compound  symmetry  case  functional  remark  result
Rb₂NaP  P6₃/mmc, No. 194  neutral phosphorus-site vacancy, 32-atom cell  r2SCAN+D4  -  net spin magnetic moment per cell 1 Bohr magnetons; largest atomic spin magnetic moment 0.029 Bohr magnetons
Mg2Si  P-62m  (10-10) surface, 12.2 Å film  mTASK  -  work function Φ 2.87 eV
Fe₄Rh₅Cu  P4/mmm, No. 123  (101) slab, 8.8 Å film  r2SCAN+rVV10  doubtful: it includes the strain energy of another functional's geometry  E_surf 2.82 J m⁻²
In₂Ga₆P₇As  R3m, No. 160  substitutional silicon impurity at the gallium site (site 5 of 6), 1 in 18  r²SCAN  -  substitutional energy 1.68 eV